Calculations on AlLaGeSe4 (Ama2, no. 40) with r²SCAN yield a crystal density of 4.86 g/cm³, an E_compound − E_competing phases of 32 meV atom⁻¹ and an E_coh of 4.32 eV atom⁻¹. With r²SCAN+rVV10, we obtain for ThSb3 (P4/nmm, no. 129) a crystal density of 8.51 g/cm³, an E_compound − E_competing phases of 99 meV atom⁻¹, an E_coh of 4.29 eV atom⁻¹ and a N(EF) of 0.38 per eV per atom. Calculations on NiYGe2 (Cmcm, no. 63) with r²SCAN yield a crystal density of 6.91 g/cm³, an E_compound − E_competing phases of -16 meV atom⁻¹, an E_coh of 4.88 eV atom⁻¹ and a N(EF) of 0.40 per eV per atom. With HSE, we obtain for SrLi2Ge (Pmmn, no. 59) a crystal density of 3.14 g/cm³ and an E_compound − E_competing phases of -37 meV atom⁻¹. With r²SCAN+rVV10, we obtain for BiTl3Te3 (R3c, no. 161) a crystal density of 8.44 g/cm³, an E_compound − E_competing phases of 21 meV atom⁻¹ and an E_coh of 2.78 eV atom⁻¹. With r²SCAN+rVV10, we obtain for Sb4O5Br2 (P2_1/c, no. 14) a crystal density of 5.34 g/cm³, an E_compound − E_competing phases of -7 meV atom⁻¹ and an E_coh of 3.88 eV atom⁻¹. With r²SCAN, we obtain for CaPrNi2O6 (R32) a crystal density of 6.20 g/cm³, an E_compound − E_competing phases of 36 meV atom⁻¹ and a N(EF) of 0.15 per eV per atom. With r²SCAN, we obtain for In4HgSr6 (P4/mmm, no. 123) a crystal density of 4.99 g/cm³, an E_compound − E_competing phases of 52 meV atom⁻¹, an E_coh of 2.37 eV atom⁻¹ and a N(EF) of 0.59 per eV per atom. Calculations on Pd2YLiAs2 (P-3m1, no. 164) with r²SCAN yield a crystal density of 7.31 g/cm³ and a N(EF) of 0.40 per eV per atom. Calculations on tantalum dioxide (TaO2) (I4_1/amd, no. 141) with r²SCAN+rVV10 yield a crystal density of 10.14 g/cm³, an E_compound − E_competing phases of 112 meV atom⁻¹, an E_coh of 7.50 eV atom⁻¹ and a N(EF) of 0.21 per eV per atom. In the lab, TaO2 (tetragonal, P42/mnm) shows a density of 10 g/cm³ (298 K). Calculations on ZnOHI (Cc, no. 9) with r²SCAN+rVV10 yield a crystal density of 4.04 g/cm³, an E_compound − E_competing phases of 46 meV atom⁻¹ and an E_coh of 3.10 eV atom⁻¹. Calculations on CrB-type YSi (Cmcm) with r²SCAN yield a crystal density of 4.47 g/cm³, an E_compound − E_competing phases of -85 meV atom⁻¹, an E_coh of 5.29 eV atom⁻¹ and a N(EF) of 0.48 per eV per atom. When it is measured, the density is 4.53 g/cm³ (X-ray).